First-principles data

[r²SCAN] Ba9Y2Si6O24 (R-3): bulk modulus = 80 GPa
[r²SCAN] Sr3Au2In (P4/mmm): bulk modulus = 39 GPa
[r2SCAN+U] calcium bismuth iron oxide CaBiFe2O6 (R3): bulk modulus = 142 GPa
[r2SCAN+rVV10] InSbS4 (P2/m): bulk modulus = 34 GPa
[r²SCAN] intermetallic BaMg6In6 (Immm): bulk modulus = 41 GPa
[r2SCAN+rVV10] barium scandium antimonide BaSc2Sb2 (I4/mmm): bulk modulus = 41 GPa
[r²SCAN] Y3Pt7Ag2 (R-3m): bulk modulus = 165 GPa
[r²SCAN] gadolinium bismuth oxide Gd3BiO3 (C2/m): bulk modulus = 98 GPa
[r2SCAN+rVV10] Ba6Bi2PN (P21/c): bulk modulus = 33 GPa
[r²SCAN] yttrium bismuth sulfide Y3BiS2 (P-3m1): bulk modulus = 82 GPa
[r2SCAN+rVV10] SbP2O6F2 (P-3): bulk modulus = 27 GPa
[r²SCAN] lanthanum gallium silicide La4Ga2Si5 (P2/m): bulk modulus = 74 GPa